Simulation summary

| Crystal | Case | Method | Remark | Fermi level, counted upwards from the conduction band minimum, at which the ion takes two electrons and parts into a neutral O vacancy and a distant ion (charge +1) [eV] |
|---|---|---|---|---|
| substitutional Cl at the O site in amorphous Ga2O3 | at an O site with original Ga–O bond lengths of 1.79, 1.86 and 1.98 Å | DD-PBE0 | a learned potential made the glass; not checked against measurements; one site in one model | -0.88 |